DFT results

Task: estimate the DFT-r2SCAN result for La2IrPd3As4 (P-4m2).
Answer: volume 19.5 Å^3/atom